Computed values

Co₂Cu₃Ni₃ (P4mm), (110) in-plane biaxial strain of +2% by PBEsol -> spin polarization P close to the Fermi level -65.16 %, average of the two in-plane principal stresses (tension taken as positive) 3.251 GPa
N₅Nb₄Ta (C2/m) by optB88-vdW -> formation energy per atom -1.39 eV/atom
CsCl-type AuCs (Pm3̄m), at 2 GPa by GLLB-SC -> reciprocal of the direction-averaged inverse hole effective mass 0.238 mₑ
alpha-quartz GeO₂ (P3₂21) by PBE -> compression modulus 40 GPa [experiment: bulk modulus 39.1 GPa (α-quartz)]